compound, symmetry, theory, result
RbSCN, No. 62, r2SCAN+rVV10, mean Bader basin volume (Rb) 28.4 Å³; mean Bader basin volume (C) 12.7 Å³; mean Bader basin volume (N) 23.1 Å³; mean Bader basin volume (S) 36.0 Å³
LuScNi4, F-43m, r2SCAN, mean Bader basin volume (Lu) 13.9 Å³; mean Bader basin volume (Sc) 10.8 Å³; mean Bader basin volume (Ni) 14.6 Å³